Computed values

compound; symmetry; theory; remark; electron band mass [m_e]
Sr2Hf3O8; C2/m; v2-sregTM; doubtful; 0.70
ZnInAlSe₄; No. 82; LDA; -; 0.14
LiBa₂AgAs₂; No. 187; r2SCAN; doubtful; 0.09
Na₃WO₃F₃; No. 146; r2SCAN; -; 2.65
AuIrO₂; No. 194; N12; -; 0.61
Na₂Li₂HfO₄; No. 12; r2SCAN+D3(BJ)-ATM; -; 0.59
Sc₃InY₂N₆; No. 156; r2SCAN+SOC; -; 0.37
Cs₂SnCd₂Te₄; No. 12; EV93; doubtful; 0.36